Computed values

We ran rev-vdW-DF2//r²SCAN+rVV10 on the reaction (O)2GaMe* + H2O → (O)2Ga(OH)* + CH4 (co-reactant's ligand exchange; following O-H* + GaMe3 → O-GaMe2* + CH4 and then O-H* + O-GaMe2* → (O)2GaMe* + CH4; the grafted Ga is bonded to two O of the surface) on amorphous SiO2 surface with 4.1 OH groups per square nanometer (1.45 nm² cell) (remark: not checked against measurements; one patch of a glass that a learned potential made) and found that its adsorption energy E_ads of the reactant (negative = exothermic) is -0.99 eV, its final-state energy with the by-product desorbed, referenced to the isolated reactants is -0.54 eV, its relative energy of the adsorbed product state before desorption (separated reactants = 0) is -0.67 eV and its E_des of the gas-phase product is 0.13 eV.